First-principles data

| compound | space group | system | functional | remark | smallest eigenvalue of the on-site force-constant matrix of Ta [eV/Å²] | on-site IFC of Ta (intermediate axis) [eV/Å²] | on-site force constant of Ta along the stiffest direction [eV/Å²] |
|---|---|---|---|---|---|---|---|
| zinc-blende BP | F-43m, no. 216 | Ta_i defect, in the q = +1 charge state | DFT (PBEsol) | from a small supercell, whose images affect the defect strongly | 33.2 | 33.2 | 47.1 |